GaIn₄P₄As (I4̄m2, tetragonal) (pressurized to 2 GPa) was studied in PET-OMat-S (machine-learned potential), where its softest optical mode frequency at q = 0 (negative if unstable) equals 45.58 1/cm.
Within PET-OMat-S (machine-learned potential), Li₂K₂SeTe (P4mm, tetragonal) (-1.2% axial strain in the [110] direction) is found to have a softest optical mode frequency at q = 0 (negative if unstable) of 77.12 1/cm.
Within EAM (force field), intermetallic Zr₃Co (Cmcm, orthorhombic) ([010]–[001] shear strain: +0.75%) (remark: doubtful: it relaxed to a cell whose proportions differ from the given one's by over 8%) is found to have a softest optical mode frequency at q = 0 (negative if unstable) of 73.92 1/cm.
Within rVV10, tungsten titanium molybdenum selenide (W₂TiMoSe₈) (Pmm2, orthorhombic) ([010]–[100] shear strain: +1.5%) is found to have a softest optical mode frequency at q = 0 (negative if unstable) of 20.05 1/cm.
Within GGA-PBEsol, intermetallic RhPdAg₄ (Pmmm, orthorhombic) is found to have a softest optical mode frequency at q = 0 (negative if unstable) of 58.78 1/cm.
Within vdW-DF-C09, LuHBr₂ (P6₃/mmc, hexagonal) is found to have a softest optical mode frequency at q = 0 (negative if unstable) of 17.13 1/cm.
Mg₅SSeTe₃ (R3m, rhombohedral) (+0.8% axial strain in the [0001] direction) was studied in r²SCAN, where its softest optical mode frequency at q = 0 (negative if unstable) equals 29.52 1/cm, its mean high-frequency relative permittivity equals 4.667, its orientationally averaged refractive index in the long-wavelength limit equals 2.160 and its signed birefringence (nε − nω) equals -0.007.
Within PET-OMAD-S (machine-learned potential), indium gallium antimonide (In₄GaSb₅) (Imm2, orthorhombic) (+2.4% (001) biaxial strain, out-of-plane dimension fixed) is found to have a softest optical mode frequency at q = 0 (negative if unstable) of 36.52 1/cm.